Simulation summary

Crystal; Space group; Theory; Remark; Net magnetic moment [μB/atom]
orthorhombic ScAlSiO₅; Pnma; r2SCAN meta-GGA; -; 0.0
Cs3SrPtBi; Pmn21; r2SCAN meta-GGA; -; 0.0
orthorhombic Ta₂NbC₃; Immm; r2SCAN meta-GGA; -; 0.0
tetragonal KSr₂LaFe₂Os₂O₁₂; P4/mmm; r2SCAN+U; -; 0.0
tetragonal Ag₂ScSbO₅; I4/mmm; r2SCAN+rVV10; -; 0.0
tetragonal Ag₃AlP₂; I-42d; r2SCAN+rVV10; -; 0.0
trigonal MgCdZnO₃; P3m1; r2SCAN meta-GGA; -; 0.0
rhombohedral V₈WGe; R-3m; r2SCAN meta-GGA; -; 0.0
orthorhombic Ca₄HfAs₄; Cmc2₁; r2SCAN meta-GGA; -; 0.0
triclinic LaCo₂AlO₅; P1; r2SCAN+U; -; 0.1
monoclinic In₂RuO₅; C2/m; r2SCAN meta-GGA; -; 0.0
orthorhombic Cr₂MoO₆; Pbcn; r2SCAN+U; the magnetic order is undecided; 0.0
orthorhombic Ni₂VO₄; Cmmm; r2SCAN+U; -; 0.0
cubic gallium oxide (Ga₂O₃); Im-3m; r2SCAN meta-GGA; -; 0.0
Sn3Ge5; Aem2; r2SCAN meta-GGA; -; 0.0
orthorhombic Be₃In₂O₄; Pca2₁; r2SCAN meta-GGA; -; 0.0
cubic RhIr₂S₄; Fd-3m; r2SCAN meta-GGA; -; 0.0
Cu2Co3O5; Pc; r2SCAN+U; -; 0.0
Pb2TiO3; P21/m; r2SCAN+U+rVV10; -; 0.0
CaAg4O3; P1; r2SCAN meta-GGA; the magnetic order is undecided; 0.0
orthorhombic barium zirconium selenide (BaZrSe₃); Pnma; r2SCAN meta-GGA; -; 0.0
tetragonal Ta₂VN₄; I-4m2; r2SCAN meta-GGA; the magnetic order is undecided; 0.2
monoclinic La₃MoS₆; P2₁/m; HSE06+D3; -; 0.0
triclinic GeSb₂Se₅; P-1; r2SCAN+rVV10; -; 0.0